## orthorhombic GdCoPbSi2 (Aem2), at 5 GPa
hybrid DFT (HSE06) results
DOS within ~0.2 eV of EF: 0.282 states/eV per atom
spin polarization P close to the Fermi level: 2.11 %
highest spin magnetic moment among all atomic sites: 7.082 Bohr magnetons

## cubic Zn2Gd (Fd-3m)
DFT-PBEsol results
DOS within ~0.2 eV of EF: 0.630 states/eV per atom
highest spin magnetic moment among all atomic sites: 6.822 Bohr magnetons

## tetragonal CaIr2In2 (I4/mmm)
DFT-PBEsol results
DOS within ~0.2 eV of EF: 0.443 states/eV per atom

## cubic TiV4Nb (F-43m)
HSEsol results
DOS within ~0.2 eV of EF: 1.501 states/eV per atom

## tetragonal Mn3Fe3Pt2Ni2 (P4mm)
HSE03 results
DOS within ~0.2 eV of EF: 0.354 states/eV per atom
spin polarization P close to the Fermi level: -34.84 %
highest spin magnetic moment among all atomic sites: 4.078 Bohr magnetons

## Lu5IrIn4 (P4/mmm)
DFT (r2SCAN) results
DOS within ~0.2 eV of EF: 0.576 states/eV per atom

## tetragonal W2CoPtNi2 (P4mm)
hybrid DFT (HSE06) results
DOS within ~0.2 eV of EF: 0.422 states/eV per atom
spin polarization P close to the Fermi level: -4.72 %
highest spin magnetic moment among all atomic sites: 1.976 Bohr magnetons

## monoclinic Fe2Pt3Cu2 (C2/m)
DFT (r2SCAN) results
DOS within ~0.2 eV of EF: 0.662 states/eV per atom
spin polarization P close to the Fermi level: -53.15 %
highest spin magnetic moment among all atomic sites: 3.229 Bohr magnetons

## rhombohedral Sr2CuGe (R3m)
DFT-PBEsol results
remark: doubtful
DOS within ~0.2 eV of EF: 0.820 states/eV per atom
average band velocity magnitude at EF: 2.575 10⁵ m/s

## TaHfW2 (Fm-3m), on the lattice of TaNbW2
hybrid DFT (HSE06) results
DOS within ~0.2 eV of EF: 0.831 states/eV per atom
average band velocity magnitude at EF: 7.465 10⁵ m/s

## hexagonal SrCuGe (P63/mmc)
HSEsol results
DOS within ~0.2 eV of EF: 0.474 states/eV per atom
polycrystalline shear modulus in the Voigt-Reuss-Hill approximation: 13.56 GPa
Young's modulus E in the Hill approximation: 37.77 GPa
second-order elastic constant C11: 88.45 GPa
second-order elastic constant C12: 84.32 GPa
second-order elastic constant C13: 24.77 GPa

## rhombohedral Pt2Cu3Ag2 (R3m)
vdW-DF2 results
DOS within ~0.2 eV of EF: 0.341 states/eV per atom

## Zr3TiAs4 (P3m1)
LDA+SOC results
DOS within ~0.2 eV of EF: 0.365 states/eV per atom

## tetragonal PdAl8 (I4/mmm)
DFT (r2SCAN) results
remark: doubtful
DOS within ~0.2 eV of EF: 0.391 states/eV per atom

## hexagonal Fe6CSi2 (P-62m), in the ferromagnetic phase
DFT (LDA) results
DOS within ~0.2 eV of EF: 0.876 states/eV per atom
spin polarization P close to the Fermi level: -56.43 %
highest spin magnetic moment among all atomic sites: 2.027 Bohr magnetons

## monoclinic PtPdSi2 (P21/m), +3.6% biaxial strain parallel to (010)
DFT-PBEsol results
DOS within ~0.2 eV of EF: 0.273 states/eV per atom
E_strain: 20.85 meV atom⁻¹
⟨σ∥⟩ (tension positive): 5.754 GPa

## tetragonal Y6Al2CN (P4/mmm)
DFT (r2SCAN) results
DOS within ~0.2 eV of EF: 0.296 states/eV per atom

## orthorhombic GaAlNSb (Pmc21)
WC results
DOS within ~0.2 eV of EF: 0.210 states/eV per atom

## MgZrPdZn (F-43m)
DFT (r2SCAN) results
DOS within ~0.2 eV of EF: 0.476 states/eV per atom
average band velocity magnitude at EF: 4.207 10⁵ m/s

## L12 Ni3Ge (Pm-3m)
r2SCAN+SOC results
DOS within ~0.2 eV of EF: 0.590 states/eV per atom

## tetragonal Ti4MoPt3 (P4/mmm)
DFT-PBEsol results
DOS within ~0.2 eV of EF: 1.085 states/eV per atom

## trigonal IrCu4Ag (P3m1), +3% uniaxial deformation along [11-20], cell otherwise fixed
DFT-PBEsol results
remark: doubtful: the average over energy may be far from the value at the Fermi level itself, and can even change the other way
DOS within ~0.2 eV of EF: 0.552 states/eV per atom

## Ti2PSb (P63/mmc), +2% uniaxial strain along [11-20]
LAK results
DOS within ~0.2 eV of EF: 0.372 states/eV per atom
E_strain: 3.500 meV atom⁻¹
axial stress under uniaxial loading (tensile positive): 2.856 GPa

## Lu2CuO4 (I4/mmm), on the lattice of La2CuO4
hybrid DFT (HSE06) results
DOS within ~0.2 eV of EF: 0.085 states/eV per atom

## cubic Cr3Co (Pm-3n), keeping the Cr3Pd lattice
MS-PBEl results
DOS within ~0.2 eV of EF: 0.980 states/eV per atom
spin polarization P close to the Fermi level: 23.48 %
highest spin magnetic moment among all atomic sites: 1.438 Bohr magnetons

## zinc-blende MnTe
WC results
DOS within ~0.2 eV of EF: 0.607 states/eV per atom
average band velocity magnitude at EF: 2.045 10⁵ m/s
spin polarization P close to the Fermi level: -57.00 %
highest spin magnetic moment among all atomic sites: 4.303 Bohr magnetons
experiment: MnTe (NiAs type, P63/mmc): ordered moment = 5 μB (for Mn)

## WRh2Co (Ama2)
HSE12 results
DOS within ~0.2 eV of EF: 0.337 states/eV per atom
spin polarization P close to the Fermi level: 13.66 %
highest spin magnetic moment among all atomic sites: 2.196 Bohr magnetons

## trigonal Ni2Ag2In5Bi (P3m1)
rSCAN results
DOS within ~0.2 eV of EF: 0.458 states/eV per atom

## Ni3SbI3 (Pm), on the lattice of Zn3SbI3
PBEsol+SOC results
DOS within ~0.2 eV of EF: 1.365 states/eV per atom
highest spin magnetic moment among all atomic sites: 0.674 Bohr magnetons
maximum absolute m_orb over all atomic sites: 0.082 Bohr magnetons

## orthorhombic Y4Pt3Ga (Pmm2), ε_biax = +2% in the (001) plane, all other strains zero
DFT (r2SCAN) results
DOS within ~0.2 eV of EF: 0.649 states/eV per atom
E_strain: 11.27 meV atom⁻¹
⟨σ∥⟩ (tension positive): 3.809 GPa

## tetragonal SnIn2Se2Te2 (I-4m2)
LAK results
DOS within ~0.2 eV of EF: 0.263 states/eV per atom

## orthorhombic Au2SiS2Se (Imm2)
hybrid DFT (HSE06) results
DOS within ~0.2 eV of EF: 0.046 states/eV per atom